Computed values

tetragonal MoCu2Se4 (space group I-42m) / optB86b-vdW (remark: doubtful: it includes the strain energy of another functional's geometry) / formation energy: -0.30 eV/atom
monoclinic PtSnS4 (space group P2/m) / HSE06+D3 / energy of mixing from SnS2 and PtS2 in the P-3m1 structure: -11.05 meV/atom
tetragonal FeTiK2O6 (space group P4mm), neutral oxygen vacancy (next to 1 Fe), periodic cell with 40 atoms / HSE06 / density of states within about 0.4 eV of the Fermi level: 0.126 states/eV per atom / spin polarisation near the Fermi level: 42.39 % / net spin moment of the cell: 13.08 μB / largest spin moment on one atom: 3.787 μB
monoclinic Bi2ZnBa2 (space group C2/c), antimony atom occupying a zinc lattice site, 1 of 6 replaced / r2SCAN / lattice constant a: 10.42 Å / lattice constant b: 14.53 Å / lattice constant c: 7.283 Å / mean distance from the doped site to its 4 nearest neighbours: 3.156 Å / change in volume per atom: 2.498 %
tetragonal IrSc2O6 (space group P42/mnm), ytterbium atom occupying a scandium lattice site, 1 of 8 replaced / PBEsol / substitution energy: 1.30 eV
TiWN2 (space group P3m1), neutral N vacancy (next to 3 Ti and 1 W), 32-atom cell / r2SCAN / density of states within about 0.4 eV of the Fermi level: 0.524 states/eV per atom
tetragonal TiPbO3 (space group P4mm) / HSE06 / lattice constant a: 3.808 Å / lattice constant c: 4.680 Å [experiment: a = 3.902, c = 4.147 Å (tetragonal)]
TaNbSn (space group I4mm), neutral Nb-on-Ta antisite, 27-atom cell, from the pure elements / r2SCAN+SOC / formation energy: -0.24 eV
tetragonal W5Ta3(110) surface (space group P4/mmm), thickness t = 9.0 Å / r2SCAN / surface energy: 3.23 J/m2
monoclinic RuSeTe(100) surface (space group P21/c), thickness t = 12.3 Å / r2SCAN / ionization potential: 4.75 eV
orthorhombic Ga4InAsSb4(100) surface (space group Imm2), thickness t = 6.5 Å / r2SCAN / electron affinity: 4.55 eV
tetragonal Pt2MnZr(100) surface (space group I4/mmm), thickness t = 6.0 Å / r2SCAN / mean distance to the nearest neighbour: 2.765 Å / distance between the film's outermost nuclei: 4.641 Å / shortest distance between two atoms: 2.687 Å